Calculated properties

## Ag2ZnZr2F14 (C2/m)
r2SCAN results
spacing between the uppermost valence band and the next one of like spin: 0.09 eV

## MgB (Fmmm)
r2SCAN results
2p orbital population per B atom (occupied states): 3.0
B 2p-band center vs. E_F (occupied states): -4.15 eV

## InTlF3 (I4/mmm)
r2SCAN results
5p orbital population per In atom (occupied states): 0.8
centre of gravity of the occupied In 5p states with respect to the top of the valence band: -3.32 eV
2p orbital population per F atom (occupied states): 5.6
centre of gravity of the occupied F 2p states with respect to the top of the valence band: -3.82 eV

## RuNa2O4 (P21/c)
r2SCAN results
density of states effective mass for electrons: 9.7 m_0
N_C (300 K): 7.6e+20 cm^-3
energy separation to the next conduction band of the same spin: 0.00 eV
density-of-states mass m_d* for holes: 20 m_0
effective density of states in the valence band at 300 K: 2.2e+21 cm^-3
spacing between the uppermost valence band and the next one of like spin: 0.00 eV

## Au2CaSb (Pmmm)
r2SCAN results
elastic shear modulus: 27.6 GPa
elastic modulus: 72.3 GPa
Poisson's ratio ν: 0.31
mass density: 9.90 g/cm^3
bulk modulus: 53.5 GPa
elastic anisotropy (universal index): 1.3

## CuS2O5 (C2/c)
r2SCAN+rVV10 results
elastic modulus c44: 12.1 GPa
elastic modulus c55: 16.0 GPa
elastic modulus c66: 8.7 GPa
elastic modulus c15: 4.3 GPa
elastic modulus c25: -13.5 GPa
elastic modulus c35: -10.4 GPa

## LaRhC2 (Amm2)
r2SCAN results
cell volume per atom: 15.1 Å³ per atom

## Ag4Ca2F9 (C2/c)
r2SCAN results
average Bader volume of Ag: 18.7 Å^3
average Bader volume of Ca: 11.6 Å^3
average Bader volume of F: 13.6 Å^3